DFT results

With MGGAC, we obtain for KTaO3 (Pm-3m, No. 221) (under uniaxial strain of +2.4% in the [001] direction, other dimensions fixed) a calculated energy gap of 2.7 eV. When unstrained KTaO3 (perovskite, Pm-3m) is measured, the band gap is 3.5 eV.
With optB88-vdW, we obtain for Nb3MoS8 (R3m, No. 160) ((0001) in-plane biaxial strain of -3%) a calculated energy gap of 0.0 eV.
Calculations on MgZn5Te6 (P3m1, No. 156) with r2SCANh yield a calculated energy gap of 2.4 eV.
Calculations on ScBiO3 (Cc, No. 9) ((100) in-plane biaxial strain of +3%) with HISS+SOC yield a calculated energy gap of 4.1 eV.
Calculations on ordered TlGaS0.5Te1.5 (P3m1, No. 156) with r2SCAN+D3(BJ) (remark: doubtful: the gap is so narrow that the bands may be crossed or inverted) yield a calculated energy gap of 0.1 eV.
Calculations on Ti4BO (P2/m, No. 10) with HSE06 yield a calculated energy gap of 0.0 eV.
Calculations on Zn4GaSi (Pmmm, No. 47) (in the Zn4GaAl lattice) with r²SCAN yield a calculated energy gap of 0.0 eV.
Calculations on nine-layer rhombohedral BaRuO3 (shear strain of +3.6% between the [1-100] and [11-20] directions) with HSE06 yield a calculated energy gap of 0.0 eV.